First-principles data

Compound & Space group & Case & Functional & Mean-field Néel temperature by the fit to orders [K] \\
\hline
MnPtF6 & Fm-3m & transition: Néel & r2SCAN+U fit to orders, mean field & 83 \\